crystal; space group; system; theory; remark; result
trigonal Pb2I3Br; P-3m1; -; LDA; -; hole effective mass (harmonic mean over directions) 0.653 m_0
orthorhombic MgSiN2; Pna2_1; +1.6% uniaxial deformation along [001]; mBJ; -; hole effective mass (harmonic mean over directions) 1.711 m_0
rhombohedral SnPdF6; R-3m; -; N12; -; hole effective mass (harmonic mean over directions) 1.887 m_0
monoclinic TaRbP2O8; C2/m; +1% uniaxial deformation along [001]; EV93; doubtful; hole effective mass (harmonic mean over directions) 3.844 m_0
rhombohedral PtSnTiS6; R3; (0001) biaxial strain, ε = +1%; rev-vdW-DF2; -; "hole effective mass (harmonic mean over directions) 0.946 m_0; strain energy per atom 1.541 meV/atom; mean in-plane stress σ∥ (positive = tensile) 1.275 GPa"
YOH; F-43m; on the lattice of LaOH; PBEsol; -; hole effective mass (harmonic mean over directions) 1.706 m_0
hexagonal Na2SeS; P6_3mc; (10-10) biaxial strain, ε = -1.6%; GLLB-SC; doubtful; hole effective mass (harmonic mean over directions) 1.008 m_0
hexagonal CoKO2; P6_3/mmc; -; LDA (VWN); -; hole effective mass (harmonic mean over directions) 5.192 m_0
Sr6TeS4Se; C2/m; -; PBEsol; -; hole effective mass (harmonic mean over directions) 0.482 m_0
monoclinic CaSeF; C2/m; -; r²SCAN; -; hole effective mass (harmonic mean over directions) 2.686 m_0
cubic Sr2NH; Fd-3m; same cell size and shape as Sr2NF; r²SCAN; -; hole effective mass (harmonic mean over directions) 4.288 m_0
monoclinic C18H16O4S2; P2_1/c; at 4 GPa; LDA; -; hole effective mass (harmonic mean over directions) 1.478 m_0
InScAl2N4; I-4m2; -; PBEsol; doubtful; hole effective mass (harmonic mean over directions) 0.575 m_0
rhombohedral Ag3NO3Se; R3c; uniaxial ε_[1-100] = +1.5%, ε⊥ = 0; PBEsol; doubtful; hole effective mass (harmonic mean over directions) 1.379 m_0
monoclinic HfAg3Cl7; Cm; -; r²SCAN; doubtful; hole effective mass (harmonic mean over directions) 2.344 m_0
SnGeO3; R-3; -; r2SCAN-L; -; hole effective mass (harmonic mean over directions) 0.533 m_0
triclinic C16H22Br6F2N2Si; P-1; -; r2SCAN+D3(BJ); doubtful; hole effective mass (harmonic mean over directions) 5.384 m_0
Pb2MgZnS4; Pmm2; -; r²SCAN; -; hole effective mass (harmonic mean over directions) 0.408 m_0
trigonal Mg2PbSnSe2Te2; P3m1; -; WC; -; hole effective mass (harmonic mean over directions) 0.599 m_0
triclinic C14H4S12; P-1; (001) biaxial strain, ε = -3%; r²SCAN; doubtful; hole effective mass (harmonic mean over directions) 1.509 m_0
hexagonal SnNa6S4; P6_3mc; -; PBEsol; doubtful; hole effective mass (harmonic mean over directions) 1.503 m_0
rhombohedral Sb2S3; R-3c; at 0.5 GPa; r²SCAN; -; "hole effective mass (harmonic mean over directions) 0.719 m_0; median optical transition energy 3.651 eV"
monoclinic Li3KH4Se4; P2; -; PBEsol; -; hole effective mass (harmonic mean over directions) 0.987 m_0
monoclinic As7PS12; Pm; -; r2SCAN+D3(BJ); -; hole effective mass (harmonic mean over directions) 1.046 m_0
rhombohedral ScIn2B2N5; R3m; same cell size and shape as In2GaB2N5; LAK; doubtful; hole effective mass (harmonic mean over directions) 0.690 m_0
monoclinic SrGeP2O8; C2/m; -; LAK; doubtful; hole effective mass (harmonic mean over directions) 1.921 m_0
AgCN; P6mm; -; r2SCAN+D3(BJ); doubtful: it relaxed to a cell whose proportions differ from the given one's by over 8%; "hole effective mass (harmonic mean over directions) 1.262 m_0; median optical transition energy 6.176 eV"
triclinic C5H4N2O3S2; P-1; -; HSE06+D3(BJ); doubtful; hole effective mass (harmonic mean over directions) 1.805 m_0
BaCa2InO4F; I4/mcm; -; r²SCAN; doubtful; hole effective mass (harmonic mean over directions) 3.567 m_0
monoclinic Sn2ZrS4Se2; Cm; +2.4% uniaxial deformation along [010]; TASK; doubtful; hole effective mass (harmonic mean over directions) 1.205 m_0
triclinic C7H10NO5P; P-1; -; optB86b-vdW; doubtful; hole effective mass (harmonic mean over directions) 3.023 m_0
monoclinic Cd6S2Se3Te; Pm; +0.8% uniaxial deformation along [001]; PBEsol; doubtful: the gap is so narrow that the bands may be inverted; hole effective mass (harmonic mean over directions) 0.158 m_0